crystal; case; method; remark; minimum segregation energy over all sites, relative to the most stable bulk Cu site (negative if bound) [eV]
Si at the Σ7 (321)[-111] symmetric tilt grain boundary in fcc Cu; 1.05 solute atoms per nm²; r2SCAN; this method missed its lab check; -0.39